DFT results

Formula; Case; Method; Remark; Result
gas-phase reaction InMe2Cl → InMe2 + Cl; -; a collision-limit estimate on ωB97M-V//PBE0-D3(BJ); not checked against measurements; "upper-limit estimate of log10(k∞ / s⁻¹) at T = 200 °C -30.0; upper-limit estimate of log10(k∞ / s⁻¹) at T = 300 °C -21.8; upper-limit estimate of log10(k∞ / s⁻¹) at T = 400 °C -16.0"
interstitial O in amorphous In-Ga-Zn oxide (In:Ga:Zn = 3:2:1); at a site where it rests at charge 0 as a peroxide ion, with O bonded to Ga at 1.93 Å, In at 2.28 Å, and O bonded to In at 2.25 Å; r2SCAN; "a learned potential made the glass; not checked against measurements, and a related check on crystals missed; one site in one model; includes a lasting rearrangement of the glass"; trap level Et − Ev (0/-2) 0.87 eV
gas-phase reaction Ru(mmp)3 → Ru(mmp)2 + mmp; mmp: 1-methoxy-2-methyl-2-propoxo; a collision-limit estimate on ωB97M(2)//PBE0-D3(BJ); not checked against measurements; "upper-limit estimate of log10(k∞ / s⁻¹) at T = 200 °C -13.5; upper-limit estimate of log10(k∞ / s⁻¹) at T = 300 °C -7.3; upper-limit estimate of log10(k∞ / s⁻¹) at T = 400 °C -3.0"
α-cristobalite SiO₂(101) surface with a coverage of 4.9 F/nm²; etch step (*O)3SiF + HCl(g) → (*O)2SiClF + *OH (HCl breaking the Si-O back bond), supercell cross-section 1.63 nm²; r2SCAN+rVV10; not checked against measurements; "adsorption energy E_ads before reaction (negative = exothermic) -0.21 eV; E(product) − E(separated reactants) 0.73 eV; reaction energy from separated reactants to product at the most favorable site found 0.13 eV"
amorphous AlN; one Kr atom; PBE0-D3(BJ) on r2SCAN+rVV10 geometries; "not checked against measurements; a learned potential made the glass"; solution energy E_sol at the lowest-energy site (gas-phase reference, negative = bound, median over 5 simulation cells) 3.21 eV
a-Al₂O₃ (7.2 OH/nm²); "reaction [C6H6N]* + Ru(tmm)(CO)3 → [C6H6N]Ru(tmm)(CO)2* + CO (Ru(tmm)(CO)3 = tricarbonyl(trimethylenemethane)ruthenium) at a full inhibitor layer of aniline (bound by aniline + OH* → C6H6N* + H2O; 4.5 per nm²), less one molecule per cell,, 1.11 nm² periodic slab, gas held at 10 Pa"; transition-state theory on optB88-vdW//r2SCAN+rVV10; "not checked against measurements; an unconfirmed saddle; one patch of a glass that a learned potential made; the slab has a lower form; with estimated vibrations"; "Arrhenius activation energy of the reaction from the adsorbed state at 250 °C 1.56 eV; base-10 logarithm of the unimolecular rate constant from the adsorbed state in s⁻¹ at 250 °C -3.1; log10 kr (reverse reaction, kr in s⁻¹) at 250 °C 10.3; log10 of the reactive sticking probability at 250 °C -15.2"
non-crystalline In–Ga–Zn oxide with [In]:[Ga]:[Zn] = 4:1:1; O atom (bonded to 2 In and 1 Ga at 1.87 to 2.12 Å), defect-free, melt-quenched sample 3; LAK on r2SCAN geometries; "such values missed their lab check; a learned potential made the glass"; electric quadrupole coupling constant C_Q of the O-17 nucleus 5.04 MHz
amorphous form of InGaZnO₄; "H atom (of a hydroxyl; nearest O at 1.000 and 1.61 Å; its O has Ga at 1.96 Å (which has 5 O), Zn at 2.07 Å (5 O), In at 2.55 Å (5 O)) at interstitial H (charge -1; as a hydroxyl; nearest metals Ga at 2.6 Å, Zn at 2.6 Å, Zn at 2.8 Å, In at 2.9 Å and In at 3.1 Å)"; HSE06 on r2SCAN geometries; "such values missed their lab check, which had only other elements; a learned potential made the glass; metals trap two of the electrons, and in HSE06 such forms are almost never as stable as charge +1"; "²H quadrupolar coupling constant (C_Q) 0.189 MHz; η (EFG) 0.02"